Computed values

| Crystal | System | Theory | Remark | 300 K emission peak width (FWHM) for capture of a CBM electron by the 0 charge state [eV] |
|---|---|---|---|---|
| tetragonal WSrO$_4$ | point defect Nb$_\text{W}$ | r²SCAN with HSE06 band edges | further charges may be stable | 0.66 |